Simulation summary

* methyl-functionalized amorphous SiO₂ (model of SiOCH) with 2.8 Si-CH₃/nm² and 1.4 OH/nm², HfCl4 adsorbed on a full inhibitor layer of (dimethylamino)trimethylsilane (bound by SiMe3(NMe2) + H* → SiC3H9* + C2H7N; 0.7 per nm²), A = 1.45 nm² per cell: transition-state theory on HSE06-D3(BJ)//r2SCAN+rVV10 (remark: not checked against measurements; one patch of a glass that a learned potential made; the slab may have a lower form; with estimated vibrations) log10 of the rate constant of molecular desorption in s⁻¹ (150 °C) 10.3, log10 of the rate constant of molecular desorption in s⁻¹ (250 °C) 11.5, log10 of the rate constant of molecular desorption in s⁻¹ (350 °C) 12.3